First-principles data

With r2SCAN+rVV10, we obtain for a free-standing (110) film of 6 cation layers cut from tetragonal (P42/nmc) HfO2 (indexed on a 3.6 × 3.6 × 5.2 Å cell, 1×2 cell, bare, held to its symmetry) (remark: not checked against measurements; keeps its phase only while its symmetry is held) a separation of cation layers 1 and 2 (layer 1 outermost, mean of the two faces) of 2.421 Å, a separation of cation layers 2 and 3 (layer 1 outermost, mean of the two faces) of 2.588 Å and a separation of cation layers 3 and 4 (layer 1 outermost, mean of the two faces) of 2.520 Å. Calculations on a freestanding (001)-oriented Hf0.5Zr0.5O2 thin film 6 cation layers thick, cut from the ferroelectric orthorhombic Pca2_1 phase (polar axis c, Hf and Zr in alternate planes, with 1 × (O added as a peroxide) on each face per 26 Å² cell, faces named by its polarization as cut) with r2SCAN+rVV10 (remark: not checked against measurements; the film left that phase as it relaxed, and what it became depends on the search) yield a cation sublattice layer spacing L1–L2 (L1 at the positive face of the polarization P) of 2.626 Å, a cation sublattice layer spacing L2–L3 (L1 at the positive face of the polarization P) of 2.644 Å, a cation sublattice layer spacing L3–L4 (L1 at the positive face of the polarization P) of 2.623 Å, a cation sublattice layer spacing L4–L5 (L1 at the positive face of the polarization P) of 2.644 Å and a cation sublattice layer spacing L5–L6 (L1 at the positive face of the polarization P) of 2.626 Å. With r2SCAN+rVV10, we obtain for a free-standing (100) film of 7 cation layers cut from polar orthorhombic (Pca21) ZrO2 (polar axis c, bare) (remark: not checked against measurements) a separation of cation layers 1 and 2 (layer 1 outermost, mean of the two faces) of 2.670 Å, a separation of cation layers 2 and 3 (layer 1 outermost, mean of the two faces) of 2.658 Å and a separation of cation layers 3 and 4 (layer 1 outermost, mean of the two faces) of 2.649 Å.